DFT results

RaPtBr2Cl4 (space group C2) by DFT (r2SCAN) → formation energy -1.4 eV/atom
MnCoO4 (space group C2/m) by DFT (r2SCAN) (remark: doubtful: it includes the strain energy of another functional's geometry) → formation energy -1.5 eV/atom
KNaPH (space group P3m1) by hybrid DFT (HSE06) → formation energy -0.4 eV/atom
K2TeBr4I2 (space group C2/m) by MACE-MPA-0 (machine-learned potential) → formation energy -1.1 eV/atom
NiCoRuSi2 (space group Pmma) by DFT (r2SCAN) → formation energy -0.4 eV/atom
LaAuZn2Ge (space group I4mm) by hybrid DFT (HSE06) (remark: doubtful: it includes the strain energy of another functional's geometry) → formation energy -0.6 eV/atom
Cr3C (space group Pnma) by hybrid DFT (HSE06) (remark: doubtful: it includes the strain energy of another functional's geometry) → formation energy 0.7 eV/atom
Tl5InS4 (space group C2/m) by rev-vdW-DF2 → formation energy -0.5 eV/atom
BaCuCrTe3 (space group P21/m) by DFT (r2SCAN) → formation energy -0.9 eV/atom
HfTi5In6 (space group Immm) by DFT (PBEsol) → formation energy -0.2 eV/atom
SrZnSb2 (space group I4/mmm) by DFT (PBEsol) → formation energy -0.6 eV/atom
6H-BaRuO3 (space group P63/mmc) by r²SCAN+D3(BJ)-ATM → formation energy -2.0 eV/atom